Calculated properties

When Sc$_2$CaTe$_4$ [P2/m] is calculated with r2SCAN+rVV10, harmonic, the softest optical mode frequency at the Γ point (r2SCAN, negative for an unstable mode) is 60 cm-1, the maximum Γ-point phonon frequency ω$_{max}$ (r²SCAN, no non-analytic term correction) is 257 cm-1, the r2SCAN frequency of the softest cell-doubling mode (imaginary shown as negative) is 32 cm-1, the largest-magnitude imaginary frequency in the r2SCAN phonon spectrum (shown as negative, 0 if none) is 0 cm-1, the r²SCAN maximum phonon frequency ω$_{max}$ is 265 cm-1 and the centre of gravity of the r²SCAN vibrational density of states is 132 cm-1.